Calculated properties

Compound, System, Theory, Remark, Equilibrium charge state for EF = E_VBM of a-Si3N4 [e], Charge state of lowest formation energy at the conduction band minimum of amorphous Si3N4 [e]
Si dangling bond (backed by two N and one O) with P in place of the Si near the interface of SiO2 on Si3N4, at a depth of 0.7 Å in amorphous Si3N4 from interface 2, DFT-r2SCAN, one site in one model; shallow levels aren't counted, 0.00, -2